First-principles data

ML NbOCl2 (structure type: NbOI2), at +2% strain along the metal-oxygen chain axis with the other axis held, in a form with the cell's two metals shifted opposite ways, on the polar form's lattice | r2SCAN (remark: not checked against measurements) | energy referenced to the polar configuration: 18.25 meV per 8-atom cell
an NbOI2-type monolayer of NbOBr2, lowest form kept from a search in a 1×1 cell, on the polar form's lattice, space group P2/m | r2SCAN+rVV10 (remark: not checked against measurements; only roughly relaxed, and may have returned to the polar or another known form) | energy referenced to the polar configuration: 7.00 meV per 8-atom cell | magnitude of the electrostatic potential step across it: 0.000 V | separation of the two outermost atomic planes: 4.21 Å
NbOI2-type monolayer NbOI2, biaxial strain ε = -2%, zero polar displacement, lattice fixed to that of the polar phase | LDA (remark: not checked against measurements; it has no polar well) | energy referenced to the polar configuration: 0.0 meV per 8-atom cell